Q: What does r2SCAN+rVV10 give for the reaction O-H* + Hf(MeCp)2Me2 → O-Hf(MeCp)Me2* + MeCpH (Hf(MeCp)2Me2 = dimethylbis(methylcyclopentadienyl)hafnium) at a full inhibitor layer of bis(dimethylamino)dimethylsilane (bound by SiMe2(NMe2)2 + H* → SiC4H12N* + C2H7N; 1.7 per nm²) on a-HfO2 (6.7 OH/nm²) (1.19 nm² cell) (remark: not checked against measurements; a higher saddle may lie on the way; a surface atom is drawn up, over an unknown barrier; an unconfirmed saddle; crowded by its periodic images; one patch of a glass that a learned potential made)?
A: The activation barrier (from the adsorbed state) is 3.31 eV.

Task: estimate the LAK on r2SCAN geometries result for an In atom (neighbours O at 2.06, 2.09, 2.13, 2.18 and 2.27 Å; nearest metal Ga at 2.95 Å; 5.28 Å from the defect) at an O vacancy holding one H (charge 0; as H on metal; the missing O was bonded to 2 In and 1 Zn; nearest metals In at 1.9 Å, In at 2.2 Å, Zn at 2.4 Å, Ga at 3.4 Å and Ga at 3.6 Å) in amorphous-phase InGaZnO4 (remark: a learned potential made the glass; it may ionize in a larger cell; this form is never the stable one in HSE06).
Answer: net s spin on the atom (in its PAW sphere) 0.003 electrons, net p spin on the atom (in its PAW sphere) 0.001 electrons and net d spin on the atom (in its PAW sphere) 0.000 electrons

Task: estimate the rev-vdW-DF2 result for the reaction SiH3I* → SiH3* + I* on Si-terminated CoSi2(111) (remark: not checked against measurements).
Answer: reaction energy (each species adsorbed separately) -1.23 eV

Q: What does HSE06 ΔSCF on r2SCAN+rVV10 geometries give for a Se atom (in HSe; bonded to H, and to Si of the surface) of reacted H2Se (split into HSe (on Si) and H (on Si)) on bare (100)-oriented silicon surface with asymmetric dimers in a primitive (2×2) pattern (coverage 0.85 per nm²) (remark: its lab check passed, but had no case like this; its calibration, in a metal, may not carry over; other products may be lower)?
A: The core-level Se 3d5/2 binding energy (from the vacuum level of the adsorbate-free surface, calibrated to one measured line) is 59.53 eV.

Q: What does r2SCAN+rVV10//rev-vdW-DF2 give for the reaction CH2CCH2* → CH2CCH* + H* on Ru(10-11) (remark: not checked against measurements)?
A: The reaction energy (each species adsorbed separately) is -0.57 eV.

Q: What does r2SCAN-D4//ωB97X-D3(BJ) give for the formation of CH3SiH2Si(CH3)2CH3 from Si(CH3)4 and SiH2 via gas-phase insertion (remark: the same calculation in ωB97M-V missed its lab check on activation energies)?
A: The activation enthalpy at 298 K (from separated reactants, singlet path) is 13.3 kJ/mol.

Task: estimate the r2SCAN with HSE06 band edges result for substitutional Pt on the Si site (PtSi) in low quartz (SiO2) (in the growth that favours it most, with chemical potentials relative to the elements of 0 eV for Pt and -6.86 eV for Si) (remark: not converged with the cell's size; an unsure finite-size correction; not checked against measurements).
Answer: formation energy with Fermi level at valence band top (charge +2) 2.58 eV, formation energy with Fermi level at valence band top (charge -3) 20.96 eV and formation energy with Fermi level at valence band top (charge -4) 27.96 eV

Q: What does vdW-DF2 give for (2,4-dimethylpentadienyl)(ethylcyclopentadienyl)ruthenium adsorbed on bare θ-TaN(0001), ending in Ta (coverage 1.12 per nm², reacted: split into RuC10H15 (on Ta) and C4H5 (on Ta), 4 Ru-C, 1 C-H and 1 C-C bonds opened and 1 Ru-H bond formed) (remark: the same calculation in r2SCAN+rVV10 missed its lab check; the surface is metastable, as it has a lower form; other products may be lower)?
A: The reactive adsorption energy from the gas (negative if exothermic) is -4.71 eV.

Task: estimate the LAK on r2SCAN geometries result for an O atom (neighbours Ga at 1.80 Å (which has 3 O), Zn at 1.98 Å (4 O), In at 2.13 Å (6 O); 2.23 Å from the defect) at an O vacancy (charge +1; the missing O was bonded to 2 In and 1 Ga; nearest metals Ga at 1.7 Å, In at 2.2 Å, In at 2.4 Å, Ga at 3.2 Å and Zn at 3.4 Å) in amorphous In-Ga-Zn oxide (In:Ga:Zn = 3:1:2) (remark: not checked against measurements; a learned potential made the glass; it may ionize in a larger cell; this form is never the stable one in HSE06).
Answer: isotropic ¹⁷O hyperfine coupling -41.3 MHz, principal ¹⁷O hyperfine value (smallest in size) -30.0 MHz, principal ¹⁷O hyperfine value (middle in size) -30.2 MHz and principal ¹⁷O hyperfine value (largest in size) -63.7 MHz

Q: What does DFT (r2SCAN) give for an O atom (bonded to 2 In and 1 Zn; 3.57 Å from the defect) at interstitial H (charge +1; as a hydroxyl; nearest metals Zn at 2.4 Å, Zn at 2.5 Å, In at 2.8 Å, Ga at 3.0 Å and In at 3.1 Å) in amorphous InGaZnO_x (In/Ga/Zn molar ratio 2/1/2) (remark: such values missed their lab check; a learned potential made the glass)?
A: The quadrupole coupling C_Q of ¹⁷O is -5.85 MHz and the field-gradient asymmetry η is 0.81.

Task: estimate the HSE06 on r2SCAN geometries result for an O atom (bonded to 3 In and 1 Zn; to 3 In and 1 Ga without the defect; 2.70 Å from the defect) at interstitial H (charge -1; as a hydroxyl; nearest metals Ga at 2.5 Å, Ga at 2.6 Å, In at 2.7 Å, In at 2.7 Å and In at 2.8 Å) in amorphous InGaZnO_x (In/Ga/Zn molar ratio 2/1/1) (remark: such values missed their lab check; a learned potential made the glass; metals trap two of the electrons, and in HSE06 such forms are almost never as stable as charge +1; includes a lasting rearrangement of the glass).
Answer: quadrupole coupling C_Q of ¹⁷O -1.46 MHz

Task: estimate the CCSD(T)//PBE0-D3(BJ) result for the gas-phase reaction Hf(OH) → Hf + OH (remark: not checked against measurements; spin-orbit coupling is treated only roughly).
Answer: bond dissociation enthalpy at 298 K 541.2 kJ/mol